Compound & Symmetry & Method & ΔH$_f$ [eV/atom] \\
\hline
As$_2$TeSe$_2$ & C2/m, monoclinic & r2SCAN+rVV10 & -0.1 \\